Simulation summary

melt-quenched amorphous InGaZnO4 (quench rate 3 K/ps), Ga atom (bonded to 5 O; 3.74 Å from the defect) at interstitial H (charge -1; as H on metal; nearest metals Ga at 1.6 Å, In at 2.1 Å, Zn at 2.6 Å, Zn at 3.2 Å and Zn at 3.3 Å) | LAK on r2SCAN geometries (remark: such values missed their lab check; a learned potential made the glass; usually not the lowest form at this charge; includes a lasting rearrangement of the glass) | quadrupole coupling C_Q of ⁷¹Ga 22.9 MHz